compound; symmetry; case; functional; remark; work function [eV]; experiment
GeCrTe3; -; neutral Te_Cr in a sheet, periodic cell with 30 atoms; LDA; -; 4.71; -
WMo4; Fmmm; (010) surface, 8.8 Å film; LDA; -; 4.93; -
BeNi3Al2; -; (010) film, about 12 Å thick ({110} on the underlying cubic axes); PBEsol; -; 4.71; -
WMo6; #148; (11-20) surface plane, 17.6 Å slab; PBEsol; -; 4.32; -
MnSb; -; (10-10) film, about 10 Å thick; LDA; -; 4.67; -
Li4BaN2; I41/amd; (110) surface, 6.8 Å film; PBE; -; 2.72; -
W3GeSi5; #42; (0 1 0) surface plane, 13.7 Å slab; optB86b-vdW; -; 4.55; -
hcp cobalt; -; (0001) surface plane, 7.9 Å slab; LDA; -; 4.25; work function 5.2 eV (single crystal, (0001) face, angle-resolved photoemission)
ZnAl2; #71; (0 0 1) surface plane, 16.9 Å slab; PBE+D3; -; 4.04; -
PtSeTe; P3m1; sheet, 4 layers; r2SCAN; doubtful; 5.40; -
CoNi2Si6; #71; (1 0 0) surface plane, 7.6 Å slab; r2SCAN; -; 5.00; -
Mn2ZnAl; P4/mmm; (110) surface, 5.7 Å film; PBEsol; -; 4.39; -